SevenNet-0 (machine-learned potential) predicts that PbOsF<sub>6</sub> [#166] has a lowest optical phonon at the zone centre (negative if imaginary) of -69.30 cm⁻¹.

PET-OMat-S (machine-learned potential) predicts that GeSb<sub>2</sub>S<sub>2</sub>Te<sub>2</sub> [#25] has a lowest optical phonon at the zone centre (negative if imaginary) of -162.9 cm⁻¹.

HSE06 predicts that LiMgPtBi [#216] has a lowest optical phonon at the zone centre (negative if imaginary) of 75.15 cm⁻¹.

PBEsol predicts that Fe<sub>5</sub>Co<sub>6</sub>Ga [#65] has a lowest optical phonon at the zone centre (negative if imaginary) of 116.5 cm⁻¹.

PBEsol predicts that FeCo<sub>4</sub>Pt [#191] has a lowest optical phonon at the zone centre (negative if imaginary) of 99.76 cm⁻¹.

SevenNet-l3i5 (machine-learned potential) predicts that KAgBa<sub>2</sub>Sb<sub>2</sub> [#187] has a lowest optical phonon at the zone centre (negative if imaginary) of -33.25 cm⁻¹.

PBEsol predicts that VTaO4 [P2/c] has a lowest optical phonon at the zone centre (negative if imaginary) of -32.12 cm⁻¹.

PET-OMat-S (machine-learned potential) gives WCuNi<sub>6</sub> [#123] a lowest optical phonon at the zone centre (negative if imaginary) of 129.5 cm⁻¹.

PBEsol gives HfPdPb [#216] a lowest optical phonon at the zone centre (negative if imaginary) of 127.8 cm⁻¹ and a birefringence (extraordinary less ordinary index) of 0.000.

PET-OMat-S (machine-learned potential) predicts that TiCr<sub>5</sub>Tl<sub>2</sub> [#115] has a lowest optical phonon at the zone centre (negative if imaginary) of 61.83 cm⁻¹.

SevenNet-l3i5 (machine-learned potential) predicts that BaPbZr<sub>2</sub>O<sub>6</sub> [#38] has a lowest optical phonon at the zone centre (negative if imaginary) of 45.88 cm⁻¹.

PET-MAD-S 1.6 (machine-learned potential) gives In<sub>5</sub>Ga<sub>3</sub>N<sub>4</sub>As<sub>4</sub> [#160] a lowest optical phonon at the zone centre (negative if imaginary) of 25.24 cm⁻¹.

MACE-MPA-0 (machine-learned potential) predicts that W<sub>5</sub>TiN<sub>6</sub> [#156] has a lowest optical phonon at the zone centre (negative if imaginary) of 30.74 cm⁻¹.

MACE-MPA-0 (machine-learned potential) predicts that MgZrIrRh [#111] has a lowest optical phonon at the zone centre (negative if imaginary) of 89.08 cm⁻¹.

SevenNet-l3i5 (machine-learned potential) gives PbVF6 [R-3m] a lowest optical phonon at the zone centre (negative if imaginary) of -39.95 cm⁻¹.

PBEsol gives monoclinic ScInAl₂O₆ [Cm] (keeping the InGaAl₂O₆ lattice) a lowest optical phonon at the zone centre (negative if imaginary) of 65.73 cm⁻¹, a mean electronic relative permittivity of 4.081 and a long-wavelength refractive index (mean over directions) of 2.020.

MACE-MPA-0 (machine-learned potential) gives CoNiAgCu [#25] a lowest optical phonon at the zone centre (negative if imaginary) of 91.90 cm⁻¹.

MACE-MPA-0 (machine-learned potential) predicts that MgCd<sub>3</sub>SeTe<sub>3</sub> [#38] has a lowest optical phonon at the zone centre (negative if imaginary) of 27.59 cm⁻¹.

PBEsol gives Ag<sub>2</sub>CuSn<sub>2</sub> [#107] a lowest optical phonon at the zone centre (negative if imaginary) of 31.98 cm⁻¹.

MACE-MPA-0 (machine-learned potential) predicts that Co<sub>2</sub>Pt<sub>2</sub>Cu<sub>3</sub> [#12] has a lowest optical phonon at the zone centre (negative if imaginary) of 83.37 cm⁻¹.

PET-OMat-S (machine-learned potential) predicts that Ca2LaPt2PdGa3 [Amm2] has a lowest optical phonon at the zone centre (negative if imaginary) of 53.18 cm⁻¹.

PET-OMAD-S (machine-learned potential) gives Au<sub>3</sub>PSe<sub>4</sub> [#31] a lowest optical phonon at the zone centre (negative if imaginary) of 17.39 cm⁻¹.

HSE06 gives Ca<sub>6</sub>In<sub>2</sub>O [#225] a lowest optical phonon at the zone centre (negative if imaginary) of 26.39 cm⁻¹.

EAM (force field) predicts that Ta<sub>7</sub>Mo [#12] has a lowest optical phonon at the zone centre (negative if imaginary) of 83.75 cm⁻¹.

PBEsol predicts that YCoIn [#12] has a lowest optical phonon at the zone centre (negative if imaginary) of 79.40 cm⁻¹.

EAM (force field) gives Cu<sub>8</sub>Co [#139] a lowest optical phonon at the zone centre (negative if imaginary) of -64.27 cm⁻¹.

PET-OMat-S (machine-learned potential) predicts that Li<sub>5</sub>Ir<sub>6</sub>Al [#71] has a lowest optical phonon at the zone centre (negative if imaginary) of -60.92 cm⁻¹.

r2SCAN gives Hf<sub>5</sub>Fe<sub>4</sub>Au [#123] a lowest optical phonon at the zone centre (negative if imaginary) of 37.80 cm⁻¹.

PET-MAD-S 1.6 (machine-learned potential) predicts that FrKNaAs [#164] (remark: doubtful: it relaxed to a cell whose proportions differ from the given one's by over 8%) has a lowest optical phonon at the zone centre (negative if imaginary) of 18.46 cm⁻¹.

SevenNet-l3i5 (machine-learned potential) predicts that Ag<sub>3</sub>NpO<sub>4</sub> [#69] has a lowest optical phonon at the zone centre (negative if imaginary) of -150.9 cm⁻¹.

HSE06 gives YAg [#63] a lowest optical phonon at the zone centre (negative if imaginary) of 88.55 cm⁻¹.

MACE-MPA-0+D3(BJ) (machine-learned potential) predicts that Ca<sub>3</sub>SiN<sub>3</sub> [#148] has a lowest optical phonon at the zone centre (negative if imaginary) of 154.2 cm⁻¹.